TiNbMo2N4 (space group Cm) | DFT-PBEsol | lattice constant a 10.30 Å | lattice constant b 2.946 Å | lattice constant c 5.372 Å | density 8.125 g/cm³ | mean distance to the nearest neighbour 2.080 Å | β of the conventional cell 102.9 °
C4Hf3Mo (space group R-3m), +0.75% (0001) biaxial strain | DFT-PBEsol | lattice constant a 3.228 Å | lattice constant c 31.21 Å | density 12.02 g/cm³ | mean distance to the nearest neighbour 2.263 Å | shortest distance from Hf to its first shell of neighbours 2.291 Å | longest distance from Hf to its first shell of neighbours 2.295 Å
TaNbN2 (space group P3m1) | DFT-PBE | lattice constant a 3.131 Å | lattice constant c 15.27 Å | density 11.60 g/cm³ | mean distance to the nearest neighbour 2.198 Å
In3Ga3Al2N8 (space group Cm) | DFT-PBE | lattice constant a 22.51 Å | lattice constant b 3.319 Å | lattice constant c 5.766 Å | density 5.738 g/cm³ | mean distance to the nearest neighbour 1.978 Å | β of the conventional cell 104.8 °
BiCl2PrTe2 (space group P4mm) | PBE+D3(BJ) | lattice constant a 4.464 Å | lattice constant c 8.234 Å | density 6.840 g/cm³ | mean distance to the nearest neighbour 2.924 Å | shortest distance from Bi to its first shell of neighbours 2.948 Å | longest distance from Bi to its first shell of neighbours 3.298 Å
MoO12W3 (space group Cmmm) | DFT (LDA) | lattice constant a 7.571 Å | lattice constant b 15.14 Å | lattice constant c 3.786 Å | density 6.423 g/cm³ | mean distance to the nearest neighbour 1.891 Å
AlInN4Sc2 (space group Imma), under 3 GPa pressure | DFT-PBEsol | lattice constant a 6.270 Å | lattice constant b 8.770 Å | lattice constant c 6.244 Å | density 5.566 g/cm³ | mean distance to the nearest neighbour 2.159 Å | shortest distance from N to its first shell of neighbours 2.117 Å
AsNb8P7 (space group C2), +0.5% [100] uniaxial strain | DFT-PBE | lattice constant a 4.782 Å | lattice constant b 11.43 Å | lattice constant c 9.508 Å | density 6.613 g/cm³ | mean distance to the nearest neighbour 2.539 Å | shortest distance from As to its first shell of neighbours 2.582 Å